DFT results

Calculations on monoclinic InCu2Ca8 in No. 12 with r2SCAN meta-GGA yield a permittivity at 633 nm (ε1) of -7.8 and a permittivity at 633 nm (ε2) of 9.3.
Calculations on tetragonal Ni6VGe in No. 123 with r2SCAN meta-GGA yield a volume of 10.9 Å³/atom.
Calculations on tetragonal In2IrRh in No. 123 with r2SCAN meta-GGA yield an interband ε2 (3 eV) of 13 and an interband ε2 (5 eV) of 6.1.
Calculations on orthorhombic ScAuNaTe3 in No. 63 with r2SCAN+rVV10 yield a formation energy of -0.87 eV/atom.
With r2SCAN meta-GGA, we obtain for tetragonal TiNdGe in No. 129 (remark: metallic, and in good metals electrons carry most of the heat) a bulk over shear modulus of 1.63, a longitudinal sound speed of 4.72 km/s, a transverse sound speed of 2.74 km/s, a mean sound speed of 3.04 km/s, a Debye temperature of 320 K and a minimum lattice thermal conductivity of 0.71 W/(m K).
With r2SCAN meta-GGA, we obtain for orthorhombic GaNi2Er6 in No. 71 a formation energy of -0.41 eV/atom.
Calculations on tetragonal Mg2BaCsF7 in No. 123 with r2SCAN meta-GGA yield an energy above hull of 29 meV/atom, a cohesive energy of 4.88 eV/atom and a density of 4.28 g/cm³.
With r2SCAN meta-GGA, we obtain for bixbyite Al2O3 in Ia-3 a distance to the next valence band of 0.00 eV.
Calculations on orthorhombic Al5Mn3 in No. 65 with r2SCAN meta-GGA yield a largest spin moment within a sphere of 3.14 μB.
With r2SCAN meta-GGA, we obtain for cubic Cr4NbHf in No. 216 a bulk modulus of 223 GPa.
With r2SCAN meta-GGA, we obtain for ThB4O8 in C2/c a mean Bader basin volume (Th) of 16.9 Å³, a mean Bader basin volume (B) of 1.1 Å³ and a mean Bader basin volume (O) of 11.4 Å³.
Calculations on monoclinic Cu2Ba3Sb4 in No. 12 with r2SCAN+rVV10 yield an elastic constant (C44) of 21.1 GPa, an elastic constant (C55) of 23.4 GPa, an elastic constant (C66) of 22.1 GPa, an elastic constant (C15) of 0.8 GPa, an elastic constant (C25) of -10.2 GPa and an elastic constant (C35) of -2.9 GPa.
Calculations on orthorhombic ZnSi2P3 in No. 44 with r2SCAN meta-GGA yield a mean Bader charge (Zn) of 0.66 e, a mean Bader charge (Si) of 1.80 e and a mean Bader charge (P) of -1.42 e.
Calculations on tetragonal Mo2CeSi2C in No. 123 with r2SCAN meta-GGA yield a field gradient Vzz (C) of 2.46 ×10²¹ V/m² and a field gradient's asymmetry (C) of 0.00.
With r2SCAN meta-GGA, we obtain for monoclinic Al2AuLa8 in No. 12 a field gradient Vzz (Al) of -1.15 ×10²¹ V/m², a field gradient's asymmetry (Al) of 0.50, a quadrupole coupling size (Al) of 4.09 MHz and a highest NQR line (Al) of 1.18 MHz.
With r2SCAN meta-GGA, we obtain for orthorhombic ZnPdCe in No. 62 a nearest neighbours (Pd–Zn) of 2.68 Å and a nearest neighbours (Ce–Pd) of 2.92 Å.
With r2SCAN meta-GGA, we obtain for Pt6Bi2P in C2/m an electrons per atom (filled shells, P 3p) of 3.4 and a band centre from the Fermi level (filled shells, P 3p) of -5.94 eV.
Calculations on monoclinic AlMgRbSb2 in No. 12 with HSE06 hybrid DFT yield a computed least direct gap of 1.39 eV, a computed band gap with spin-orbit coupling of 1.15 eV and a computed least direct gap with spin-orbit coupling of 1.22 eV.
With r2SCAN+U, we obtain for triclinic W3V5O20 in No. 2 an elastic constant (C24) of 0.4 GPa, an elastic constant (C25) of -1.1 GPa, an elastic constant (C26) of 0.3 GPa, an elastic constant (C34) of 3.6 GPa, an elastic constant (C35) of -0.4 GPa and an elastic constant (C36) of 0.6 GPa.
With r2SCAN meta-GGA, we obtain for HfTiMoNi in P4mm an elastic constant (C11) of 251 GPa, an elastic constant (C12) of 145 GPa, an elastic constant (C13) of 104 GPa, an elastic constant (C33) of 271 GPa, an elastic constant (C44) of 43.0 GPa and an elastic constant (C66) of 49.6 GPa.
With r2SCAN meta-GGA, we obtain for rhombohedral Mg17YBa in No. 160 a states at the Fermi level of 0.48 per eV per atom.
Calculations on tetragonal AlAu2BaGe in No. 129 with r2SCAN meta-GGA yield a permittivity at 633 nm (ε1) of 0.20 and a permittivity at 633 nm (ε2) of 16.
With r2SCAN+U, we obtain for Fe2Ti3P6O24Te in P1 an other spins edge below the valence band top of 1.97 eV and an other spins edge above the conduction band bottom of 0.16 eV.
Calculations on trigonal Ba3As2 in No. 164 with r2SCAN+rVV10 yield a mean Bader charge (Ba) of 1.26 e and a mean Bader charge (As) of -1.89 e.